Relaxed structures from a DFT study of the fcc Cu(111) / 7 atomic planes of N-terminated rock-salt TaN(111) / fcc Cu(111) junction

They can include metastable forms and reference structures, such as a clean host or a free molecule. Learned potentials proposed many of the starting structures, and made any amorphous part.

The stack (Cu130N36Ta27), relaxed in r2SCAN under constraints:
193
Lattice="9.1866 0 0 -4.5933 7.9558 0 0 0 41" pbc="T T F"
Cu 4.858 0.01 4.952
Cu 2.385 0.622 4.952
Cu -0.088 1.234 4.952
Cu 6.625 1.846 4.952
Cu 4.152 2.458 4.952
Cu 1.678 3.07 4.952
Cu -0.795 3.682 4.952
Cu 5.918 4.294 4.952
Cu 3.445 4.906 4.952
Cu 0.972 5.518 4.952
Cu -1.502 6.13 4.952
Cu 5.212 6.742 4.952
Cu 2.738 7.354 4.952
Cu 0.972 0.214 7.006
Cu 7.685 0.826 7.006
Cu 5.212 1.438 7.006
Cu 2.738 2.05 7.006
Cu 0.265 2.662 7.006
Cu 6.978 3.274 7.006
Cu 4.505 3.886 7.006
Cu 2.032 4.498 7.006
Cu -0.442 5.11 7.006
Cu -2.915 5.722 7.006
Cu 3.798 6.334 7.006
Cu 1.325 6.946 7.006
Cu -1.148 7.558 7.006
Cu 3.799 1.023 9.049
Cu 1.315 1.634 9.05
Cu -1.165 2.243 9.048
Cu 5.559 2.866 9.047
Cu 3.087 3.479 9.049
Cu 0.612 4.082 9.047
Cu -1.858 4.699 9.036
Cu 4.855 5.324 9.046
Cu -0.08 6.527 9.046
Cu -2.561 7.147 9.048
Cu 6.266 0.411 9.06
Cu 2.385 5.922 9.06
Cu 4.144 7.76 9.06
Cu 2.379 0.618 11.091
Cu -0.127 1.252 11.118
Cu 6.577 1.837 11.124
Cu 4.148 2.456 11.087
Cu 1.667 3.067 11.088
Cu -0.832 3.669 11.085
Cu 5.921 4.32 11.083
Cu 3.473 4.915 11.113
Cu 0.986 5.479 11.121
Cu -1.483 6.109 11.085
Cu 5.222 6.777 11.12
Cu 2.73 7.348 11.133
Cu 0.254 7.926 11.116
Cu 7.594 0.848 13.146
Cu 2.732 2.056 13.08
Cu 0.235 2.756 13.123
Cu 6.934 3.264 13.139
Cu 4.599 3.85 13.116
Cu -0.439 5.071 13.14
Cu -2.9 5.755 13.126
Cu 3.863 6.374 13.139
Cu 1.318 6.847 13.143
Cu -1.232 7.496 13.126
Cu 0.928 0.367 13.155
Cu 5.086 1.321 13.158
Cu 2.174 4.449 13.151
N -0.329 3.885 14.85
N 5.85 3.699 14.864
N -1.984 6.396 14.855
N 1.233 1.111 15.008
N 4.222 1.165 14.994
N 2.667 3.735 14.986
N 7.254 1.079 15.065
N 1.239 6.417 15.057
N 4.221 6.493 15.061
Ta 5.661 0.212 16.034
Ta 8.863 0.352 16.013
Ta 1.025 2.871 16.048
Ta 7.484 2.888 16.026
Ta 4.283 3.025 16.025
Ta 5.682 5.403 16.008
Ta 2.783 5.463 16.013
Ta -0.433 5.696 16.031
Ta 2.804 0.116 16.062
N 5.778 2.005 17.276
N 1.193 4.679 17.276
N -3.442 7.298 17.277
N 2.715 2.011 17.41
N -1.9 4.656 17.396
N 2.714 7.302 17.448
N -0.364 1.932 17.545
N 4.206 4.689 17.535
N -0.279 7.325 17.551
Ta 1.228 0.998 18.736
Ta 4.325 1.207 18.738
Ta 5.79 3.623 18.721
Ta 2.591 3.798 18.74
Ta -0.237 3.854 18.697
Ta -2.002 6.484 18.702
Ta 7.149 1.147 18.751
Ta 1.234 6.27 18.761
Ta 4.352 6.533 18.757
N 7.334 2.942 19.931
N -0.415 5.533 19.93
N 5.815 5.485 19.932
N 5.805 0.184 19.967
N 8.781 0.232 19.958
N 2.73 0.265 19.972
N 1.2 2.854 19.959
N 4.205 2.887 19.968
N 2.743 5.585 19.971
Ta -0.347 1.996 21.105
Ta 4.238 4.655 21.122
Ta -0.345 7.315 21.112
Ta 2.715 2.008 21.354
Ta -1.886 4.655 21.384
Ta 2.718 7.303 21.407
N 4.216 1.101 22.341
N 7.33 1.119 22.332
N 1.172 1.153 22.328
N -0.362 3.762 22.304
N 5.778 3.776 22.33
N -1.865 6.408 22.326
N 1.179 6.446 22.346
N 2.738 3.764 22.351
N 4.24 6.406 22.357
Ta 5.769 1.99 23.06
Ta 1.176 4.651 23.053
Ta -3.397 7.324 23.054
Cu 3.554 1.482 25.337
Cu 1.061 2.093 25.347
Cu 2.804 3.945 25.34
Cu 8.464 0.262 25.389
Cu -1.436 2.731 25.385
Cu 5.304 3.332 25.407
Cu -2.131 5.195 25.371
Cu 4.576 5.807 25.356
Cu 2.067 6.383 25.367
Cu -0.369 6.999 25.386
Cu 6.01 0.919 25.469
Cu 0.354 4.534 25.484
Cu -2.858 7.616 25.508
Cu 4.569 0.472 27.448
Cu 2.121 1.102 27.445
Cu -0.364 1.701 27.42
Cu 3.866 2.927 27.415
Cu -1.087 4.151 27.446
Cu 5.633 4.771 27.423
Cu 3.163 5.367 27.411
Cu 2.457 7.808 27.438
Cu 6.355 2.326 27.496
Cu 1.407 3.511 27.464
Cu 0.687 5.993 27.47
Cu -1.772 6.588 27.468
Cu 4.91 7.206 27.489
Cu 3.162 0.07 29.501
Cu 0.691 0.691 29.492
Cu 7.411 1.288 29.496
Cu 4.923 1.909 29.489
Cu 2.463 2.518 29.503
Cu -0.022 3.127 29.492
Cu 6.693 3.753 29.504
Cu 4.222 4.355 29.481
Cu 1.753 4.964 29.484
Cu -0.723 5.575 29.507
Cu -3.199 6.187 29.497
Cu 3.506 6.794 29.502
Cu 1.043 7.419 29.501
Cu 8.46 0.272 31.541
Cu 5.987 0.884 31.541
Cu 3.514 1.496 31.541
Cu 1.04 2.108 31.541
Cu -1.433 2.72 31.541
Cu 5.28 3.332 31.541
Cu 2.807 3.944 31.541
Cu 0.334 4.556 31.541
Cu -2.14 5.168 31.541
Cu 4.574 5.78 31.541
Cu 2.1 6.392 31.541
Cu -0.373 7.004 31.541
Cu -2.846 7.616 31.541
Cu 4.574 0.476 33.594
Cu 2.1 1.088 33.594
Cu -0.373 1.7 33.594
Cu 6.34 2.312 33.594
Cu 3.867 2.924 33.594
Cu 1.394 3.536 33.594
Cu -1.08 4.148 33.594
Cu 5.634 4.76 33.594
Cu 3.16 5.372 33.594
Cu 0.687 5.984 33.594
Cu -1.786 6.596 33.594
Cu 4.927 7.208 33.594
Cu 2.454 7.82 33.594

The stack (Cu130N36Ta27), relaxed in r2SCAN under constraints:
193
Lattice="9.1866 0 0 -4.5933 7.9558 0 0 0 41" pbc="T T F"
Cu 4.858 0.01 4.952
Cu 2.385 0.622 4.952
Cu -0.088 1.234 4.952
Cu 6.625 1.846 4.952
Cu 4.152 2.458 4.952
Cu 1.678 3.07 4.952
Cu -0.795 3.682 4.952
Cu 5.918 4.294 4.952
Cu 3.445 4.906 4.952
Cu 0.972 5.518 4.952
Cu -1.502 6.13 4.952
Cu 5.212 6.742 4.952
Cu 2.738 7.354 4.952
Cu 0.972 0.214 7.006
Cu 7.685 0.826 7.006
Cu 5.212 1.438 7.006
Cu 2.738 2.05 7.006
Cu 0.265 2.662 7.006
Cu 6.978 3.274 7.006
Cu 4.505 3.886 7.006
Cu 2.032 4.498 7.006
Cu -0.442 5.11 7.006
Cu -2.915 5.722 7.006
Cu 3.798 6.334 7.006
Cu 1.325 6.946 7.006
Cu -1.148 7.558 7.006
Cu 6.27 0.407 9.04
Cu 1.315 1.637 9.038
Cu -1.86 4.693 9.049
Cu 4.856 5.312 9.039
Cu -0.096 6.535 9.048
Cu 3.802 1.025 9.055
Cu -1.147 2.247 9.055
Cu 5.557 2.866 9.056
Cu 3.084 3.464 9.056
Cu 0.616 4.088 9.05
Cu 2.379 5.925 9.053
Cu -2.569 7.142 9.055
Cu 4.147 7.756 9.064
Cu 4.878 0.002 11.104
Cu 2.366 0.629 11.074
Cu -0.09 1.229 11.12
Cu 6.62 1.826 11.073
Cu 4.146 2.454 11.116
Cu 1.654 3.048 11.1
Cu -0.79 3.682 11.096
Cu 5.903 4.315 11.102
Cu 3.45 4.908 11.071
Cu 0.956 5.526 11.098
Cu -1.513 6.113 11.094
Cu 5.2 6.734 11.12
Cu 2.731 7.353 11.124
Cu 6.944 3.273 13.06
Cu 2.023 4.466 13.061
Cu -1.14 7.567 13.055
Cu 0.984 0.186 13.193
Cu 7.69 0.84 13.2
Cu 5.211 1.424 13.163
Cu 2.724 2.045 13.161
Cu 0.221 2.666 13.223
Cu 4.498 3.887 13.156
Cu -0.455 5.103 13.187
Cu -2.9 5.739 13.226
Cu 3.76 6.312 13.207
Cu 1.319 6.905 13.228
Ta 7.192 2.539 15.483
Ta 2.561 4.966 15.501
Ta -1.806 7.68 15.5
Ta 4.187 7.722 15.475
N 1.188 0.653 16.152
N 7.216 0.696 16.164
N 2.662 3.186 16.245
N 4.157 5.901 16.213
N 4.28 0.647 16.287
N -0.41 3.296 16.276
N 5.672 3.384 16.299
N -1.921 5.941 16.299
N 1.117 5.95 16.271
Ta 4.203 2.391 17.193
Ta 1.038 2.373 17.434
Ta -0.395 5.015 17.382
Ta 5.675 5.231 17.413
Ta 1.263 7.672 17.456
N 1.204 4.168 18.493
N 5.729 1.515 18.57
N -0.296 1.506 18.737
N 2.682 1.596 18.679
N 4.266 4.157 18.683
N -1.973 4.276 18.676
N -3.422 6.811 18.712
N -0.323 6.808 18.657
N 2.683 6.883 18.73
Ta 7.337 0.814 19.806
Ta -0.403 3.36 19.843
Ta 2.654 3.454 19.816
Ta 1.227 5.795 19.842
Ta 1.269 0.491 19.887
Ta 4.196 0.6 19.923
Ta 5.863 3.159 19.857
Ta 4.126 5.988 19.935
Ta -1.844 6.077 19.979
N 1.184 2.474 21.144
N 4.187 2.486 21.07
N 5.794 4.998 21.078
N 1.204 7.661 21.072
N 4.2 7.788 21.117
N 7.287 2.441 21.218
N -0.303 5.043 21.242
N 2.607 5.017 21.294
N -1.982 7.728 21.282
Ta -0.411 1.535 22.435
Ta 4.285 4.266 22.446
Ta -0.394 6.929 22.379
Ta 2.692 6.891 22.441
Ta 2.771 1.512 22.462
Ta -1.978 4.21 22.515
Ta 1.182 4.221 22.828
N 1.162 0.729 23.487
N 4.217 0.662 23.547
N 7.326 0.656 23.524
N -0.395 3.287 23.477
N 2.746 3.279 23.482
N -1.866 5.941 23.535
N 1.181 6.03 23.5
N 4.224 5.983 23.504
N 5.732 3.34 23.584
Ta -3.402 6.898 24.211
Ta 5.771 1.535 24.281
Cu 8.381 0.257 26.488
Cu 3.486 1.478 26.488
Cu 0.988 2.081 26.505
Cu -1.505 2.713 26.515
Cu 5.25 3.325 26.477
Cu 2.754 3.926 26.471
Cu 0.276 4.536 26.506
Cu -2.2 5.211 26.471
Cu 4.517 5.798 26.484
Cu 2.014 6.393 26.487
Cu -0.443 7.024 26.514
Cu -2.932 7.614 26.619
Cu 5.938 0.886 26.676
Cu -0.439 1.685 28.539
Cu 3.816 2.921 28.524
Cu 1.335 3.524 28.522
Cu -1.146 4.155 28.523
Cu 5.576 4.761 28.532
Cu 3.102 5.359 28.511
Cu 0.624 5.982 28.532
Cu 4.494 0.466 28.609
Cu 2.047 1.093 28.567
Cu 6.288 2.329 28.621
Cu -1.84 6.59 28.586
Cu 4.842 7.203 28.603
Cu 2.4 7.792 28.592
Cu 3.088 0.069 30.626
Cu 0.623 0.688 30.611
Cu 7.344 1.287 30.616
Cu 4.857 1.911 30.614
Cu 2.393 2.525 30.597
Cu -0.082 3.128 30.584
Cu 6.639 3.755 30.612
Cu 4.159 4.351 30.587
Cu 1.686 4.96 30.581
Cu -0.779 5.57 30.604
Cu -3.262 6.184 30.607
Cu 3.445 6.782 30.62
Cu 0.974 7.401 30.617
Cu 8.395 0.27 32.65
Cu 5.922 0.882 32.65
Cu 3.449 1.494 32.65
Cu 0.975 2.106 32.65
Cu -1.498 2.718 32.65
Cu 5.215 3.33 32.65
Cu 2.742 3.942 32.65
Cu 0.269 4.554 32.65
Cu -2.205 5.166 32.65
Cu 4.509 5.778 32.65
Cu 2.035 6.39 32.65
Cu -0.438 7.002 32.65
Cu -2.911 7.614 32.65
Cu 4.509 0.474 34.703
Cu 2.035 1.086 34.703
Cu -0.438 1.698 34.703
Cu 6.275 2.31 34.703
Cu 3.802 2.922 34.703
Cu 1.329 3.534 34.703
Cu -1.145 4.146 34.703
Cu 5.569 4.758 34.703
Cu 3.095 5.37 34.703
Cu 0.622 5.982 34.703
Cu -1.851 6.594 34.703
Cu 4.862 7.206 34.703
Cu 2.389 7.818 34.703

The stack (Cu130N36Ta27), relaxed in r2SCAN under constraints:
193
Lattice="9.1866 0 0 -4.5933 7.9558 0 0 0 41" pbc="T T F"
Cu 4.858 0.01 4.952
Cu 2.385 0.622 4.952
Cu -0.088 1.234 4.952
Cu 6.625 1.846 4.952
Cu 4.152 2.458 4.952
Cu 1.678 3.07 4.952
Cu -0.795 3.682 4.952
Cu 5.918 4.294 4.952
Cu 3.445 4.906 4.952
Cu 0.972 5.518 4.952
Cu -1.502 6.13 4.952
Cu 5.212 6.742 4.952
Cu 2.738 7.354 4.952
Cu 0.972 0.214 7.006
Cu 7.685 0.826 7.006
Cu 5.212 1.438 7.006
Cu 2.738 2.05 7.006
Cu 0.265 2.662 7.006
Cu 6.978 3.274 7.006
Cu 4.505 3.886 7.006
Cu 2.032 4.498 7.006
Cu -0.442 5.11 7.006
Cu -2.915 5.722 7.006
Cu 3.798 6.334 7.006
Cu 1.325 6.946 7.006
Cu -1.148 7.558 7.006
Cu 6.269 0.407 9.039
Cu 1.315 1.635 9.039
Cu 4.856 5.311 9.039
Cu 3.801 1.024 9.057
Cu -1.148 2.246 9.055
Cu 5.555 2.866 9.056
Cu 3.083 3.463 9.055
Cu 0.615 4.086 9.051
Cu -1.859 4.692 9.052
Cu 2.379 5.923 9.053
Cu -0.096 6.534 9.05
Cu -2.568 7.14 9.056
Cu 4.147 7.755 9.064
Cu 4.876 0.001 11.106
Cu 2.366 0.625 11.079
Cu -0.091 1.227 11.122
Cu 6.619 1.829 11.071
Cu 4.143 2.452 11.117
Cu 1.653 3.043 11.099
Cu -0.79 3.68 11.101
Cu 5.901 4.314 11.104
Cu 3.449 4.904 11.072
Cu 0.957 5.523 11.097
Cu -1.511 6.113 11.1
Cu 5.201 6.732 11.121
Cu 2.73 7.354 11.118
Cu 6.941 3.277 13.066
Cu 2.02 4.458 13.061
Cu -1.138 7.566 13.069
Cu 0.977 0.181 13.2
Cu 7.678 0.844 13.195
Cu 5.207 1.426 13.162
Cu 2.718 2.038 13.169
Cu 0.219 2.664 13.226
Cu 4.494 3.881 13.166
Cu -0.452 5.104 13.193
Cu -2.9 5.736 13.228
Cu 3.757 6.309 13.19
Cu 1.323 6.903 13.223
Ta 7.103 2.542 15.493
Ta 2.488 4.941 15.497
Ta -1.875 7.703 15.498
Ta 4.103 7.721 15.455
N 1.099 0.654 16.166
N 7.129 0.689 16.177
N 4.082 5.895 16.165
N 4.188 0.675 16.317
N 2.557 3.204 16.316
N -0.502 3.292 16.288
N 5.564 3.353 16.313
N 1.048 5.937 16.29
N -2.019 5.955 16.289
Ta 4.103 2.412 17.322
Ta 0.917 2.356 17.368
Ta 5.637 5.198 17.355
Ta 1.155 7.642 17.363
Ta -0.487 5.062 17.48
N 1.041 4.09 18.609
N -2.088 4.223 18.596
N -0.424 6.868 18.596
N -0.405 1.517 18.743
N 5.589 1.483 18.694
N 2.559 1.58 18.696
N 4.159 4.157 18.692
N -3.602 6.753 18.744
N 2.531 6.904 18.744
Ta 1.174 0.466 19.813
Ta 7.245 0.842 19.819
Ta 3.883 5.907 19.817
Ta 4.019 0.516 19.923
Ta -0.624 3.334 19.882
Ta 5.783 3.282 19.917
Ta 2.519 3.411 19.939
Ta 1.061 5.808 19.877
Ta -1.918 6.034 19.885
N 4.115 2.401 20.991
N 0.973 2.384 21.177
N 5.637 5.122 21.174
N 1.091 7.671 21.181
N 4.098 7.711 21.16
N 7.219 2.315 21.314
N -0.492 5.055 21.268
N 2.607 5.174 21.316
N -2.141 7.709 21.311
Ta 2.691 1.624 22.463
Ta 5.477 1.587 22.471
Ta 4.107 4.02 22.457
Ta -2.059 4.08 22.495
Ta 1.132 4.2 22.499
Ta -0.569 6.896 22.485
Ta -0.409 1.549 22.646
Ta -3.581 6.745 22.646
Ta 2.502 6.887 22.672
N 1.074 0.582 23.531
N 7.189 0.709 23.527
N 4.032 5.938 23.532
N -0.442 3.309 23.575
N -2.041 5.887 23.574
N 0.987 5.981 23.578
N 4.102 0.593 23.704
N 2.522 3.308 23.713
N 5.66 3.319 23.705
Cu 4.487 3.819 25.448
Cu 0.91 0.243 25.467
Cu 7.542 0.721 25.467
Cu 5.115 1.335 25.454
Cu 2.656 2.032 25.454
Cu 0.052 2.655 25.466
Cu 6.813 3.241 25.484
Cu 1.989 4.336 25.486
Cu -2.859 5.761 25.462
Cu 3.808 6.231 25.468
Cu 1.285 6.727 25.467
Cu -1.139 7.562 25.481
Cu -0.509 5.045 25.575
Cu 6.183 0.316 27.483
Cu 3.705 0.988 27.513
Cu 1.235 1.611 27.485
Cu -1.25 2.174 27.49
Cu 5.484 2.766 27.512
Cu 3.057 3.418 27.513
Cu 0.56 4.022 27.531
Cu -1.933 4.627 27.53
Cu 4.828 5.248 27.482
Cu 2.343 5.84 27.492
Cu -0.163 6.482 27.53
Cu -2.627 7.116 27.49
Cu 4.083 7.696 27.473
Cu -0.164 1.163 29.548
Cu 5.138 6.674 29.547
Cu 2.666 7.283 29.548
Cu 2.3 0.557 29.556
Cu 6.551 1.765 29.557
Cu 4.076 2.388 29.571
Cu 1.61 3.003 29.561
Cu -0.868 3.606 29.562
Cu 5.842 4.217 29.561
Cu 3.38 4.843 29.557
Cu 0.901 5.454 29.563
Cu -1.582 6.062 29.563
Cu 0.185 7.901 29.561
Cu 0.891 0.137 31.603
Cu 7.604 0.749 31.603
Cu 5.131 1.361 31.603
Cu 2.658 1.973 31.603
Cu 0.184 2.585 31.603
Cu 6.898 3.197 31.603
Cu 4.424 3.809 31.603
Cu 1.951 4.421 31.603
Cu -0.522 5.033 31.603
Cu -2.996 5.645 31.603
Cu 3.718 6.257 31.603
Cu 1.244 6.869 31.603
Cu -1.229 7.481 31.603
Cu 6.191 0.341 33.656
Cu 3.718 0.953 33.656
Cu 1.244 1.565 33.656
Cu -1.229 2.177 33.656
Cu 5.484 2.789 33.656
Cu 3.011 3.401 33.656
Cu 0.538 4.013 33.656
Cu -1.936 4.625 33.656
Cu 4.778 5.237 33.656
Cu 2.304 5.849 33.656
Cu -0.169 6.461 33.656
Cu -2.642 7.073 33.656
Cu 4.071 7.685 33.656

One of the parted halves (Cu65N36Ta27), relaxed in r2SCAN with the first 26 atoms held:
128
Lattice="9.1866 0 0 -4.5933 7.9558 0 0 0 41" pbc="T T F"
Cu 8.438 0.251 32.712
Cu 5.965 0.863 32.712
Cu 3.492 1.475 32.712
Cu 1.018 2.087 32.712
Cu -1.455 2.699 32.712
Cu 5.258 3.311 32.712
Cu 2.785 3.923 32.712
Cu 0.312 4.535 32.712
Cu -2.162 5.147 32.712
Cu 4.552 5.759 32.712
Cu 2.078 6.371 32.712
Cu -0.395 6.983 32.712
Cu -2.868 7.595 32.712
Cu 4.552 0.455 34.765
Cu 2.078 1.067 34.765
Cu -0.395 1.679 34.765
Cu 6.318 2.291 34.765
Cu 3.845 2.903 34.765
Cu 1.372 3.515 34.765
Cu -1.102 4.127 34.765
Cu 5.612 4.739 34.765
Cu 3.138 5.351 34.765
Cu 0.665 5.963 34.765
Cu -1.808 6.575 34.765
Cu 4.905 7.187 34.765
Cu 2.432 7.799 34.765
Ta 7.238 2.536 15.648
Ta 2.646 5.188 15.646
Ta -1.946 7.84 15.642
N 5.691 3.466 16.25
N 7.27 0.731 16.25
N 1.101 0.81 16.252
N 4.208 0.786 16.26
N -0.385 3.439 16.259
N 2.676 3.385 16.253
N -1.917 6.039 16.252
N 1.101 6.115 16.252
N 4.207 6.089 16.266
Ta 4.225 2.521 17.372
Ta 1.123 2.587 17.373
Ta -0.367 5.173 17.376
Ta 5.724 5.236 17.372
Ta 4.224 7.83 17.367
Ta 1.125 7.887 17.375
N 5.811 1.713 18.487
N 1.222 4.365 18.489
N -3.381 7.012 18.491
N -0.357 1.619 18.707
N 2.648 1.719 18.705
N 4.236 4.272 18.707
N -1.948 4.37 18.705
N -0.358 6.924 18.708
N 2.649 7.021 18.707
Ta -0.337 3.469 19.847
Ta 1.179 0.613 19.892
Ta 4.258 0.814 19.851
Ta 7.133 0.894 19.89
Ta 5.766 3.265 19.892
Ta 2.544 3.55 19.893
Ta 1.176 5.918 19.895
Ta 4.257 6.116 19.857
Ta -2.051 6.199 19.896
N 1.168 2.482 21.104
N 4.156 2.606 21.108
N 5.76 5.135 21.111
N -0.437 5.26 21.109
N 1.168 7.785 21.108
N 4.156 7.912 21.105
N 7.301 2.573 21.19
N 2.703 5.22 21.199
N -1.883 7.876 21.197
Ta -0.354 1.693 22.452
Ta 2.716 1.695 22.464
Ta -1.888 4.338 22.461
Ta 4.241 4.347 22.455
Ta -0.351 6.998 22.456
Ta 2.727 6.981 22.46
N 1.166 0.835 23.508
N 4.212 0.791 23.507
N 7.324 0.785 23.508
N -0.374 3.442 23.489
N 2.721 3.438 23.532
N 5.761 3.475 23.53
N -1.862 6.081 23.524
N 1.172 6.145 23.523
N 4.224 6.095 23.522
Ta 5.775 1.677 24.249
Ta 1.169 4.351 24.248
Ta -3.401 7.001 24.25
Cu 8.436 0.242 26.543
Cu 3.535 1.46 26.52
Cu 1.042 2.089 26.544
Cu -1.454 2.714 26.548
Cu 5.289 3.31 26.533
Cu 2.781 3.915 26.535
Cu -2.153 5.191 26.519
Cu 4.556 5.784 26.528
Cu 2.05 6.352 26.515
Cu -0.388 6.987 26.558
Cu 5.989 0.885 26.662
Cu 0.326 4.51 26.656
Cu -2.882 7.607 26.664
Cu 4.547 0.451 28.634
Cu 2.097 1.081 28.617
Cu -0.39 1.679 28.591
Cu 3.855 2.906 28.582
Cu -1.112 4.134 28.615
Cu 5.613 4.745 28.581
Cu 3.143 5.348 28.583
Cu 0.67 5.974 28.631
Cu -1.795 6.57 28.635
Cu 2.439 7.782 28.613
Cu 6.334 2.309 28.658
Cu 1.385 3.497 28.655
Cu 4.889 7.19 28.654
Cu 4.202 4.335 30.649
Cu 3.139 0.049 30.675
Cu 0.669 0.67 30.665
Cu 7.388 1.269 30.665
Cu 4.905 1.89 30.663
Cu 2.446 2.497 30.674
Cu -0.046 3.107 30.665
Cu 6.671 3.734 30.673
Cu 1.732 4.948 30.66
Cu -0.742 5.556 30.675
Cu -3.221 6.166 30.662
Cu 3.488 6.775 30.673
Cu 1.022 7.397 30.674

One of the parted halves (Cu65N36Ta27), relaxed in r2SCAN with the first 26 atoms held:
128
Lattice="9.1866 0 0 -4.5933 7.9558 0 0 0 41" pbc="T T F"
Cu 8.438 0.251 32.712
Cu 5.965 0.863 32.712
Cu 3.492 1.475 32.712
Cu 1.018 2.087 32.712
Cu -1.455 2.699 32.712
Cu 5.258 3.311 32.712
Cu 2.785 3.923 32.712
Cu 0.312 4.535 32.712
Cu -2.162 5.147 32.712
Cu 4.552 5.759 32.712
Cu 2.078 6.371 32.712
Cu -0.395 6.983 32.712
Cu -2.868 7.595 32.712
Cu 4.552 0.455 34.765
Cu 2.078 1.067 34.765
Cu -0.395 1.679 34.765
Cu 6.318 2.291 34.765
Cu 3.845 2.903 34.765
Cu 1.372 3.515 34.765
Cu -1.102 4.127 34.765
Cu 5.612 4.739 34.765
Cu 3.138 5.351 34.765
Cu 0.665 5.963 34.765
Cu -1.808 6.575 34.765
Cu 4.905 7.187 34.765
Cu 2.432 7.799 34.765
N -0.42 3.368 16.249
N 2.663 3.37 16.247
N 5.666 3.369 16.234
N -2.008 5.968 16.193
N 1.143 6.016 16.234
N 4.123 6.009 16.217
N 1.095 0.712 16.256
N 7.215 0.726 16.268
N 4.135 0.751 16.258
Ta 1.086 2.478 17.031
Ta 5.713 5.181 17.047
Ta 4.169 2.433 17.144
Ta 7.236 2.517 17.062
Ta 2.576 5.139 17.12
Ta 4.176 7.798 17.056
Ta 0.989 7.733 17.194
Ta -0.479 5.285 17.386
Ta -1.885 7.664 17.402
N 5.723 1.645 18.446
N 1.153 4.195 18.441
N -3.638 6.845 18.446
N -0.419 1.608 18.584
N 2.606 1.662 18.582
N -2.035 4.176 18.558
N 2.671 6.91 18.582
N 4.152 4.252 18.653
N -0.252 7.027 18.721
Ta -1.982 6.108 19.75
Ta 1.168 0.558 19.888
Ta 7.075 0.781 19.908
Ta 4.262 0.862 19.907
Ta 5.707 3.245 19.945
Ta 2.516 3.438 19.938
Ta -0.31 3.514 19.896
Ta 1.15 5.888 19.89
Ta 4.27 6.074 19.976
N 1.126 2.43 21.093
N 7.264 2.55 21.108
N 5.8 5.12 21.085
N -0.492 5.168 21.117
N 1.137 7.744 21.126
N -1.915 7.842 21.124
N 4.12 7.808 21.1
N 4.112 2.502 21.171
N 2.623 5.202 21.159
Ta -0.433 1.633 22.276
Ta 4.171 4.28 22.267
Ta -0.43 6.914 22.272
Ta -2.045 4.254 22.542
Ta 2.643 1.648 22.573
Ta 2.666 6.907 22.566
N 4.13 0.71 23.503
N 7.257 0.733 23.482
N 1.09 0.761 23.475
N -0.446 3.372 23.454
N 2.63 3.385 23.531
N -1.935 6.021 23.486
N 4.172 6.038 23.529
N 1.103 6.075 23.499
N 5.681 3.387 23.565
Ta 5.695 1.584 24.233
Ta 1.067 4.281 24.216
Ta -3.461 6.94 24.223
Cu 8.43 0.24 26.547
Cu 3.526 1.45 26.532
Cu 1.035 2.084 26.547
Cu -1.449 2.714 26.542
Cu 5.281 3.306 26.519
Cu 2.774 3.908 26.531
Cu -2.152 5.186 26.524
Cu 4.551 5.775 26.541
Cu 2.048 6.357 26.529
Cu -0.39 6.985 26.558
Cu 5.983 0.887 26.668
Cu 0.331 4.509 26.662
Cu -2.897 7.593 26.655
Cu 4.545 0.447 28.639
Cu 2.092 1.074 28.613
Cu -0.394 1.677 28.591
Cu 3.855 2.902 28.58
Cu -1.114 4.133 28.615
Cu 5.611 4.74 28.58
Cu 3.137 5.343 28.583
Cu 0.666 5.971 28.634
Cu -1.797 6.569 28.633
Cu 2.436 7.781 28.617
Cu 6.334 2.311 28.652
Cu 1.385 3.493 28.656
Cu 4.884 7.186 28.656
Cu 4.2 4.332 30.648
Cu 3.136 0.047 30.675
Cu 0.667 0.669 30.664
Cu 7.385 1.268 30.665
Cu 4.904 1.889 30.66
Cu 2.445 2.493 30.673
Cu -0.048 3.105 30.664
Cu 6.669 3.731 30.674
Cu 1.731 4.946 30.661
Cu -0.745 5.555 30.675
Cu -3.222 6.163 30.66
Cu 3.485 6.772 30.675
Cu 1.02 7.394 30.676

One of the parted halves (Cu65), relaxed in r2SCAN with the first 26 atoms held:
65
Lattice="9.1866 0 0 -4.5933 7.9558 0 0 0 41" pbc="T T F"
Cu 4.858 0.01 4.952
Cu 2.385 0.622 4.952
Cu -0.088 1.234 4.952
Cu 6.625 1.846 4.952
Cu 4.152 2.458 4.952
Cu 1.678 3.07 4.952
Cu -0.795 3.682 4.952
Cu 5.918 4.294 4.952
Cu 3.445 4.906 4.952
Cu 0.972 5.518 4.952
Cu -1.502 6.13 4.952
Cu 5.212 6.742 4.952
Cu 2.738 7.354 4.952
Cu 0.972 0.214 7.006
Cu 7.685 0.826 7.006
Cu 5.212 1.438 7.006
Cu 2.738 2.05 7.006
Cu 0.265 2.662 7.006
Cu 6.978 3.274 7.006
Cu 4.505 3.886 7.006
Cu 2.032 4.498 7.006
Cu -0.442 5.11 7.006
Cu -2.915 5.722 7.006
Cu 3.798 6.334 7.006
Cu 1.325 6.946 7.006
Cu -1.148 7.558 7.006
Cu 6.27 0.419 9.054
Cu 3.797 1.032 9.053
Cu 1.322 1.644 9.053
Cu -1.151 2.256 9.054
Cu 5.563 2.868 9.053
Cu 3.09 3.48 9.053
Cu 0.617 4.091 9.052
Cu -1.856 4.703 9.053
Cu 4.857 5.316 9.054
Cu 2.382 5.928 9.053
Cu -0.091 6.54 9.053
Cu -2.563 7.152 9.053
Cu 4.149 7.763 9.053
Cu 4.855 0.013 11.101
Cu 2.381 0.626 11.101
Cu -0.092 1.238 11.102
Cu 6.622 1.849 11.102
Cu 4.15 2.463 11.101
Cu 1.676 3.072 11.1
Cu -0.796 3.686 11.101
Cu 5.917 4.297 11.101
Cu 3.441 4.91 11.1
Cu 0.968 5.521 11.101
Cu -1.506 6.134 11.101
Cu 5.209 6.745 11.1
Cu 2.736 7.357 11.102
Cu 0.969 0.218 13.129
Cu 7.681 0.83 13.131
Cu 5.208 1.441 13.13
Cu 2.735 2.055 13.13
Cu 0.261 2.666 13.13
Cu 6.975 3.277 13.131
Cu 4.502 3.89 13.13
Cu 2.03 4.501 13.129
Cu -0.446 5.114 13.129
Cu -2.918 5.725 13.13
Cu 3.796 6.337 13.13
Cu 1.322 6.949 13.129
Cu -1.152 7.562 13.129
